Calculated properties

Within rev-vdW-DF2//r²SCAN+rVV10, the reaction N-[C4H8O]* + HfCp2Me2 → N-Hf(C5H5)2Me* + [C4H8O]Me* (HfCp2Me2 = bis(cyclopentadienyl)dimethylhafnium) at a full inhibitor layer of butanal (bound by butanal → C4H8O*; 0.9 per nm²) on amorphous Si3N4 with 4.3 NH2 and 4.3 NH per nm² (1.16 nm² cell) (remark: not checked against measurements; a structure isn't fully relaxed; from a constrained structure, not a true saddle; its edge-sharing tetrahedra may be unusually reactive; one patch of a glass that a learned potential made; the slab has a lower form) is found to have an ETS relative to the separated reactants of 3.66 eV and an activation energy from the adsorbed state of 4.43 eV. The reaction Ru(tmm)(CO)3 → Ru(tmm)(CO)2* + CO (Ru(tmm)(CO)3 = tricarbonyl(trimethylenemethane)ruthenium) at a full inhibitor layer of butylphosphonic acid (bound by BuPO3H2 + OH* → PC4H10O3* + H2O; 0.7 per nm²) on methylated amorphous SiO2 (a model of SiOCH), with 2.8 Si-CH3 and 1.4 OH per nm² (1.45 nm² cell) was studied in ωB97M-V//r²SCAN+rVV10 (remark: not checked against measurements; one patch of a glass that a learned potential made; the slab may have a lower form), where its ETS relative to the separated reactants equals 0.99 eV, its activation energy from the adsorbed state equals 1.64 eV, its ΔETS = ETS(with inhibitor) − ETS(without inhibitor), best site on each surface equals -0.12 eV, its energy of the adsorbed products relative to the separated reactants equals 0.84 eV and its overall energy change of reaction from isolated reactants to isolated products equals 1.04 eV.